DFT results

As measured, AlMn (τ, P4/mmm) has an ordered moment of 1.94 μB (for Mn). According to BEEF-vdW, τ-AlMn in No. 123 has a density of states within about 0.2 eV of the Fermi energy of 0.546 states/eV per atom, an average v_F of 4.627 10⁵ m/s, a near-E_F spin polarization of -40.70 % and a largest on-site spin moment of 2.387 Bohr magnetons.
At the AM05 level, orthorhombic V5Hf in No. 65 shows a density of states within about 0.2 eV of the Fermi energy of 1.684 states/eV per atom.
At the HSEsol level, tetragonal Sn2YMg in No. 123 (remark: doubtful: the k-mesh, or the interpolation on it, may be too coarse) shows a density of states within about 0.2 eV of the Fermi energy of 0.456 states/eV per atom and an average v_F of 6.812 10⁵ m/s.
At the AM05 level, tetragonal Ta3B2 in No. 127 shows a density of states within about 0.2 eV of the Fermi energy of 0.262 states/eV per atom.
According to r2SCAN, In2AlBSb4 in Amm2 has a density of states within about 0.2 eV of the Fermi energy of 0.043 states/eV per atom.
According to LDA (VWN), hexagonal SnInAu in No. 186 has a density of states within about 0.2 eV of the Fermi energy of 0.459 states/eV per atom.
At the MS-PBEl level, orthorhombic W3V5 in No. 65 shows a density of states within about 0.2 eV of the Fermi energy of 1.126 states/eV per atom.
At the PBEsol level, tetragonal GaIr2Hf in No. 139 (-2.4% (001) biaxial strain) shows a density of states within about 0.2 eV of the Fermi energy of 0.310 states/eV per atom, an average v_F of 7.572 10⁵ m/s, an E(ε) − E(0) of 17.68 meV/atom and an average in-plane normal stress (+ tensile, − compressive) of -7.499 GPa.
At the AM05 level, orthorhombic AlRu in No. 59 shows a density of states within about 0.2 eV of the Fermi energy of 1.035 states/eV per atom and an average v_F of 3.226 10⁵ m/s.
At the HISS level, tetragonal WTi2 in No. 139 (+1.5% (001) biaxial strain) shows a density of states within about 0.2 eV of the Fermi energy of 1.042 states/eV per atom, an average v_F of 3.175 10⁵ m/s, an E(ε) − E(0) of 4.775 meV/atom and an average in-plane normal stress (+ tensile, − compressive) of 2.553 GPa.
According to PBEsol, Ta8In in I4/mmm has a density of states within about 0.2 eV of the Fermi energy of 0.960 states/eV per atom, a single-crystal elastic constant C11 of 205.3 GPa, a single-crystal elastic constant C12 of 211.8 GPa, a single-crystal elastic constant C13 of 153.7 GPa, a single-crystal elastic constant C33 of 269.6 GPa and a single-crystal elastic constant C44 of 92.88 GPa.
At the r2SCAN level, tetragonal Au4Nb in No. 87 (ε_[001] = -0.8%, uniaxial) shows a density of states within about 0.2 eV of the Fermi energy of 0.878 states/eV per atom, an E(ε) − E(0) of 0.332 meV/atom and a tension-positive uniaxial stress of -0.525 GPa.